{"formula": "Al₄Pd₃Fe", "sg": "P4/mmm", "xc": "HSE", "volume [Å³ per atom]": 13}